Computed values

| compound | space group | case | functional | result |
|---|---|---|---|---|
| Mg3Sc4Cu | P4/mmm | - | optB88-vdW | density of electronic states g(E) within roughly 0.2 eV on either side of the Fermi level 1.130 states/eV per atom |
| YOs$_2$Al$_2$B | P4/mmm, No. 123 | - | TM | density of electronic states g(E) within roughly 0.2 eV on either side of the Fermi level 0.375 states/eV per atom |
| HfNb$_2$MoO$_6$ | R3, No. 146 | with the lattice vectors of HfV$_2$MoO$_6$ | MS-PBEl | density of electronic states g(E) within roughly 0.2 eV on either side of the Fermi level 0.515 states/eV per atom |
| ZrNiCuSi2 | I-4m2 | -1.2% uniaxial strain along [100] | DFT (PBEsol) | density of electronic states g(E) within roughly 0.2 eV on either side of the Fermi level 0.283 states/eV per atom; ΔE vs. the undeformed cell 1.218 meV per atom; tension-positive uniaxial stress -2.300 GPa |